dissociative electron ionisation of an isolated HfFCl2 molecule into HfCl2⁺, atomic fluorine and 2 outgoing electrons was studied in PBE0-D3(BJ)//ωB97X-D3(BJ) (remark: not checked against measurements), where its thermodynamic threshold (T = 0 K) equals 14.16 eV.

Within CCSD(T)//ωB97X-D3(BJ), the gas-phase ion-pair formation e⁻ + GeH3(tBu) → GeH2(tBu)⁺ + H⁻ + e⁻ (remark: not checked against measurements) is found to have a thermodynamic threshold (T = 0 K) of 9.92 eV.